## Cd3 Hg1 S2 Se2 [P3m1]
SevenNet-l3i5+D3(BJ) (machine-learned potential) results
lowest zone-centre optic mode frequency (negative when imaginary): 22.40 cm-1